Task: estimate the r2SCAN+rVV10 result for the (01-1) facet of Tl3SiTe3 (P-1, triclinic).
Answer: surface energy γ 0.25 J/m^2

Q: What does RPBE give for the (10-11) surface of SrCd2As2 (P-3m1) (remark: on (10−11), C next to Sr, O to As and Sr)?
A: The final-state energy EFS for CO2 dissociation (adjacent fragments, RPBE) is 1.12 eV.

Q: What does r2SCAN give for RhV (Cmmm, orthorhombic) (remark: the magnetic order is undecided)?
A: The maximum local magnetic moment is 0.52 μ_B, the saturation magnetization is 0.00 T, the magnitude of the spin polarization at the Fermi level is 0.00 % and the energy of the lowest non-ferromagnetic order relative to the ferromagnetic state is -4 meV per magnetic atom.

Task: estimate the a fit to the RPA's screening (on r2SCAN's bands) result for Ag2AlBS4 (I-4).
Answer: inverse screening length μ 1.32 Å⁻¹

Q: What does r2SCAN give for IrCeSi3 (I4mm, tetragonal)?
A: The bulk modulus K is 129 GPa.

Q: What does r2SCAN give for the (310) facet of NbTa4C4 (I4/m, tetragonal)?
A: The E_vac − EF is 3.66 eV.

Task: estimate the r2SCAN result for the (103) facet of Al2RhNi (P4/mmm, tetragonal) (treated as non-magnetic).
Answer: surface energy γ 2.06 J/m^2

Task: estimate the r2SCAN+rVV10 result for the (11-1) facet of MoCu2Br6 (C2/m, monoclinic).
Answer: surface energy γ 0.22 J/m^2

Task: estimate the r2SCAN result for the (30-31) facet of Ag3BaTe3 (P63/m, hexagonal).
Answer: E_vac − EF 4.91 eV

Q: What does r2SCAN+rVV10 give for the (111) facet of Zn3Ti3N (Fd-3m, cubic)?
A: The surface energy γ is 2.18 J/m^2.

Task: estimate the r2SCAN+rVV10 result for YbB4 (P4/mbm, tetragonal).
Answer: bulk modulus K 166 GPa

Task: estimate the BEEF-vdW, on RPBE's structures result for the (111) facet of L12 Pd3Fe.
Answer: E_ads(H) from BEEF-vdW -0.21 eV, E_ads(O) from BEEF-vdW 0.62 eV and difference in adsorption energies ΔE_ads(H) − ΔE_ads(O) at the BEEF-vdW level -0.83 eV

Q: What does r2SCAN give for the (2-10) facet of TiZn12Ge5O24 (P1, triclinic)?
A: The surface energy γ is 1.17 J/m^2.

Q: What does r2SCAN give for Mg7MnO16 (R-3, rhombohedral) (remark: the magnetic order is undecided)?
A: The maximum local magnetic moment is 4.16 μ_B, the saturation magnetization is 0.25 T and the energy of the lowest non-ferromagnetic order relative to the ferromagnetic state is -1 meV per magnetic atom.

Task: estimate the RPBE result for the (111) facet of L12 Ir3Ta (remark: on (111), next to Ir).
Answer: Ea(CH4(g) dissociative adsorption, RPBE) 1.019 eV and RPBE energy of the CH4 dissociation transition state relative to the gas-phase molecule and clean surface 1.02 eV

Q: What does HSE06+D3 give for CdKCl3 (Pnma, orthorhombic)?
A: The magnetization M is 0.00 Bohr magnetons per atom.

Task: estimate the r2SCAN result for the (0001) facet of Ga2Co3Ta (P-3m1, trigonal).
Answer: ΔE_O* (r2SCAN) 0.034 eV

Q: What does r2SCAN+rVV10 give for Ga2ZnGeAs4 (I-42m, tetragonal)?
A: The formation energy per atom is -0.33 eV/atom.

Q: What does HSE06 give for Al7Ag8BO16 (P-3m1, trigonal)?
A: The bandgap calculated with spin–orbit coupling (SOC) is 2.60 eV, the ρ_calc is 6.38 g/cm^3 and the energy relative to competing phases is 138 meV atom⁻¹.

Q: What does r2SCAN give for the (11-20) facet of Cu4Zr3Ge2 (P-62m, hexagonal)?
A: The surface energy γ is 1.89 J/m^2.

Q: What does the study of adsorption in HSE06 (starting from r2SCAN's structures) give for the (100) surface of Zr32C31 (Pm-3m)?
A: The hybrid-DFT (HSE06) adsorption energy for *H is -1.29 eV, the hybrid-DFT (HSE06) adsorption energy for *Cl is -2.86 eV and the difference in adsorption energies (H minus Cl) at the HSE06 level is 1.58 eV.

Task: estimate the r2SCAN result for the (001) facet of Eu2Si (Pnma, orthorhombic) (remark: on (001), with the saddle 0.13 eV below the gas).
Answer: DFT-r2SCAN reaction barrier for NH3 dissociation starting from the free molecule and clean surface 0.00 eV

Q: What does r2SCAN give for RuMnAs (P-62m, hexagonal)?
A: The formation energy per atom is -0.39 eV/atom.

Task: estimate the r2SCAN result for SnCu2Y2 (P4/mbm, tetragonal).
Answer: signed spin polarisation of the current (majority +, minority −) 0.00 %, minimum plasma energy ħω_p over all directions 2.80 eV, largest plasma energy ħω_p along any direction 5.53 eV, resistivity × mean free path (ρλ) 17.4 10⁻¹⁶ Ω m², minimum ρλ over the transport axes 9.7 10⁻¹⁶ Ω m² and ρλ figure of merit along the least favorable axis 28.8 10⁻¹⁶ Ω m²